According to r2SCAN meta-GGA, In₂LaKBr₆ (No. 146) (constrained to the KYIn₂Br₆ lattice) has an average distance from each atom to its closest neighbor of 3.018 angstrom and an average distance from the La site to its 6 nearest neighbors of 2.939 angstrom. At the r2SCAN meta-GGA level, Ag₂P₂O₇ (No. 12) (shear strain of +3.38% between the [001] and [010] directions) shows an average distance from each atom to its closest neighbor of 1.635 angstrom, a shortest O–neighbor distance in the first coordination shell of 1.508 angstrom and a distance from oxygen to the furthest atom in its first coordination sphere of 1.583 angstrom. According to HSE06 hybrid DFT, CdZnBe₂S₄ (No. 7) (constrained to the Be₂ZnCdSe₄ lattice) has an average distance from each atom to its closest neighbor of 2.298 angstrom and an average distance from the S site to its 4 nearest neighbors of 2.401 angstrom. According to r2SCAN meta-GGA, Tl₂NaKCl₄ (No. 10) (constrained to the KNaTl₂Br₄ lattice) has an average distance from each atom to its closest neighbor of 3.178 angstrom and an average distance from the Cl site to its 6 nearest neighbors of 3.254 angstrom. According to r2SCAN meta-GGA, NiSi (Pmmn) (+4.5% shear strain between [010] and [100]) has an average distance from each atom to its closest neighbor of 2.329 angstrom, a shortest Si–neighbor distance in the first coordination shell of 2.329 angstrom and a distance from silicon to the furthest atom in its first coordination sphere of 2.687 angstrom. According to r2SCAN meta-GGA, In₅As₄Sb (No. 160) (+1.5% [112̄0] uniaxial strain, lateral dimensions fixed) has an average distance from each atom to its closest neighbor of 2.668 angstrom, a shortest In–neighbor distance in the first coordination shell of 2.644 angstrom and a distance from indium to the furthest atom in its first coordination sphere of 2.842 angstrom. According to r2SCAN meta-GGA, AlInAg₂O₄ (No. 164) (constrained to the Ag₂InGaO₄ lattice) has an average distance from each atom to its closest neighbor of 2.080 angstrom and an average distance from the Al site to its 6 nearest neighbors of 2.021 angstrom. At the r2SCAN+D3(BJ) level, NbMoS3Se (P3m1) (+1.5% uniaxial strain along [11-20], other dimensions held) shows an average distance from each atom to its closest neighbor of 2.457 angstrom, a shortest Se–neighbor distance in the first coordination shell of 2.529 angstrom and a distance from selenium to the furthest atom in its first coordination sphere of 2.539 angstrom. At the r2SCAN meta-GGA level, Ru₂Ti₂C₃N (No. 65) (constrained to the Ti₂Nb₂C₃N lattice) shows an average distance from each atom to its closest neighbor of 2.046 angstrom and an average distance from the Ru site to its 6 nearest neighbors of 2.207 angstrom. At the HSE06 hybrid DFT level, Cd2Mg3S2Te3 (R3m) (+2% biaxial strain in the (0001) plane, other dimensions held) shows an average distance from each atom to its closest neighbor of 2.683 angstrom, a shortest Te–neighbor distance in the first coordination shell of 2.777 angstrom and a distance from tellurium to the furthest atom in its first coordination sphere of 2.824 angstrom. At the r2SCAN meta-GGA level, Y₆P₃TeS₂ (No. 12) (shear strain of +1.12% between the [100] and [010] directions) shows an average distance from each atom to its closest neighbor of 2.774 angstrom, a shortest P–neighbor distance in the first coordination shell of 2.705 angstrom and a distance from phosphorus to the furthest atom in its first coordination sphere of 2.838 angstrom. At the r2SCAN meta-GGA level, InSnSb (F-43m) (on the lattice of InSnBi) shows an average distance from each atom to its closest neighbor of 3.201 angstrom and an average distance from the Sb site to its 4 nearest neighbors of 3.201 angstrom. At the r2SCAN meta-GGA level, VLuO₄ (No. 141) (constrained to the BiVO₄ lattice) shows an average distance from each atom to its closest neighbor of 1.844 angstrom and an average distance from the Lu site to its 8 nearest neighbors of 2.435 angstrom. At the r2SCAN meta-GGA level, Li₃Zn (No. 221) (constrained to the ZnAg₃ lattice) shows an average distance from each atom to its closest neighbor of 2.857 angstrom and an average distance from the Li site to its 12 nearest neighbors of 2.857 angstrom. At the r2SCAN meta-GGA level, Ag₂ScNaCl₆ (No. 146) (+1.5% (0001) biaxial strain, out-of-plane dimension fixed) shows an average distance from each atom to its closest neighbor of 2.571 angstrom, a shortest Ag–neighbor distance in the first coordination shell of 2.655 angstrom and a distance from silver to the furthest atom in its first coordination sphere of 2.991 angstrom. According to r2SCAN+rVV10, SnO (No. 31) (shear strain of +2.25% between the [100] and [010] directions) has an average distance from each atom to its closest neighbor of 2.117 angstrom, a shortest O–neighbor distance in the first coordination shell of 2.117 angstrom and a distance from oxygen to the furthest atom in its first coordination sphere of 2.128 angstrom.